1. aqueous species Ga(N2H5)(OH)(H2O)4³⁺, octahedral, singlet, ligand bound by 1 amine N, protonated at amine N; ligand, in any protonation state: hydrazine: B3LYP-D4/C-PCM with 12 explicit outer waters average Ga–N(amine) bond length 2.134 Å, ⟨r(Ga–OOH)⟩ 1.914 Å, average Ga–OH₂ bond length 2.027 Å, count of donated hydrogen bonds to outer-sphere water 12, number of solute–outer water hydrogen bonds with the solute as acceptor 3
2. Cu (space group Fm-3m), free-standing 0.62 nm thick (111) film, 3 atomic layers, with 9 O atoms/nm² adsorbed in an ordered layer on the top face, 300 K, current along [1-21]: PBEsol on rescaled r²SCAN geometries (remark: not checked against measurements; functionals differ widely on its moments) conductance per unit width in the ballistic limit 7.66 G₀/nm, Sharvin conductance per unit area 0.962 ×10¹⁵ S/m², area-normalized ballistic conductance relative to bulk 0.846, electrical conductivity normalized to the bulk value for the same constant relaxation time 0.415, ballistic conductance relative to the clean film along the same crystal direction 0.799
3. AlCl3 adsorbed on α-cristobalite SiO2(101) with 4.9 single silanols per nm², coverage 0.61 per nm², intact: HSE06-D3//r²SCAN+rVV10 (remark: the same calculation in r2SCAN+rVV10 missed its lab check; counts from the monomer, though the vapour can be largely dimers) adsorption energy (negative if bound) -1.77 eV
4. C15 Mo2Hf, (110) top surface, current along [1-10], single crystal with fully diffuse surfaces: r²SCAN + a Boltzmann size-effect model (remark: not checked against measurements; its bulk resistivity comes from a calculation that missed its lab check) ρ_film (5 nm, 295 K) 22.2 uOhm cm, ρ_film (10 nm, 295 K) 17.2 uOhm cm, ρ_film (20 nm, 295 K) 14.5 uOhm cm
5. the gas-phase dissociative electron attachment e⁻ + GeMe3(OAc) → GeMe2(OAc) + CH3⁻: ωB97M-V//ωB97X-D3(BJ) (remark: not checked against measurements) reaction threshold energy from thermochemistry at 0 K 3.43 eV
6. m-hafnium oxide, N incorporated on the O sublattice, threefold O site, charge -1, no free-carrier scattering, 1e20 defects/cm³, averaged over directions: HSE06 (partly with r²SCAN force constants) + T-matrix and Boltzmann transport (remark: the same calculation in r2SCAN missed its lab check on dopants that give free carriers; the defect's scattering is probably a little low; the host's anharmonic force constants fit less well than usual) lattice thermal conductivity (LTC) at T = 200 K 20.6 W/(m·K), lattice thermal conductivity (LTC) at T = 400 K 9.31 W/(m·K), lattice thermal conductivity (LTC) at T = 600 K 6.24 W/(m·K)
7. Sc at the Σ11 STGB (boundary plane (113), tilt axis [1-10]) in fcc Ir, substituting for Ir, 2.72 solute atoms per nm²: PBEsol + SOC + Landauer transport (remark: the same calculation in r2SCAN missed its lab check on pure metals' clean boundaries; may not be converged) change in specific resistance relative to the clean grain boundary 0.252 fΩ m², resistance–area product (RA) 0.580 fΩ m², mean electron reflection probability 52.9 %, area-normalized Landauer conductance 0.9129 ×10¹⁵ S/m²
8. amorphous InGaZnO4 of low density (5.24 g/cm³), Ga atom (with a share of the trapped electrons; neighbours O at 1.86, 1.89 and 1.97 Å; nearest metal Zn at 2.49 Å; 1.37 Å from the defect) at an O vacancy (charge 0; the missing O was bonded to 1 In, 1 Ga and 1 Zn; nearest metals Ga at 1.4 Å, Zn at 1.8 Å, In at 2.2 Å, Zn at 3.0 Å and In at 3.5 Å): r²SCAN (remark: such values missed their lab check; a learned potential made the glass) ⁷¹Ga quadrupolar coupling constant C_Q -20.0 MHz, asymmetry parameter η of the electric field gradient tensor 0.63
9. amorphous SiO_x network with stoichiometry x = 1.5 (represented by Si44O66), reaction Si-Si + NH3 → Si-NH2 + H-Si of one molecule with one Si-Si bond, mean over 3 typical bonds: PBE0-D3(BJ) on r²SCAN+rVV10 geometries (remark: barely checked against measurements; the glass is a bond-switching model; probably about 0.2 eV too low, to judge by coupled cluster on molecules; many such bonds gave no path; at some sites it includes the molecule's move from another atom, where it may react more easily) Ea (from the molecule's lowest state next to the bond) 3.14 eV
10. ionizing electron–NbF5(C2H4) collision producing NbF5 + C2H4⁺ + 2e in the gas phase: ωB97M-V//ωB97X-D3(BJ) (remark: not checked against measurements) reaction threshold energy from thermochemistry at 0 K 10.61 eV
11. •Ge≡Ge3 defect near the GeO2/Ge(001) interface, 0.9 Å into the Ge from interface 1, total charge 0, reaction: Ge-H + H2O → Ge-OH + H2: HSE06 (remark: one path at one site in one model; the products have a lower arrangement; not checked against measurements) reverse barrier 0.76 eV, reaction energy 1.02 eV
12. gas-phase dissociative ionization e⁻ + Ti(NH2)(NMe2)2 → Ti(NMe2)2 + NH2⁺ + 2 e⁻: ωB97M-V//ωB97X-D3(BJ) (remark: not checked against measurements) reaction threshold energy from thermochemistry at 0 K 15.24 eV
13. polar orthorhombic (Pca21) HfO2 with Mg on 3.12% of the cation sites and compensating vacancies on 1.56% of the O sites, (111) film at -1% biaxial strain, one quasi-random Hf31MgO63 cell, uniform polarization reversal with the polar and spacer layers swapping roles: r²SCAN+rVV10 mean distance moved by the anions relative to the cations 0.563 Å, path-averaged effective charge of an anion -1.95 e
14. tetragonal (P42/nmc) HfO2 with Zr on 25% of the cation sites, with the dopants filling adjacent cation planes in turn, normal to the polar phase's b axis, stress-free, Hf24Zr8O64 cell: r²SCAN+rVV10 (remark: this method missed its lab check; functionals disagree widely) direction-averaged clamped-strain static permittivity 69.3, lowest principal low-frequency permittivity at constant strain, electronic plus ionic 17.3, intermediate principal value of the clamped static dielectric tensor 92.9, highest principal component of the static clamped-strain permittivity 97.7
15. amorphous In-Ga-Zn-O (In:Ga:Zn = 1:1:2), O atom (bonded to 1 In, 1 Ga and 2 Zn at 1.95 to 2.16 Å), defect-free, quenched sample 4: r²SCAN with semicore states (remark: such values missed their lab check; a learned potential made the glass) C_Q(¹⁷O) -2.16 MHz
16. CHNH2* → CHNH* + H* on the Si-terminated tetragonal MoSi2(112) surface: harmonic transition-state theory on RPBE//rev-vdW-DF2 log10 of the reverse reaction rate per site in s⁻¹ at unit coverages and 300 °C 1.3